Simulation summary

We ran HSE06 on In on Ga's site next to Mg on Ga's site in beta-Ga2O3 [C2/m] (charge 0, spin 1/2, on the Ga site with 6 O at a mean 2.00 Å and the Ga site with 6 O at a mean 2.00 Å, about C1 symmetry) and found that its net spin on all the Ga atoms is -0.01 electrons, its net spin on all the In atoms is 0.00 electrons, its net spin on all the Mg atoms is 0.00 electrons and its net spin on all the O atoms is 1.02 electrons.
We ran DD-PBE0 on HSE06 geometries on Mg(Ga)–Li(Ga) in gallium(III) nitride (net charge -1, S = 1 spin state, roughly Cs-symmetric) and found that its net spin on all the Ga atoms is -0.03 electrons, its net spin on all the Li atoms is 0.06 electrons, its net spin on all the Mg atoms is 0.01 electrons and its net spin on all the N atoms is 1.96 electrons.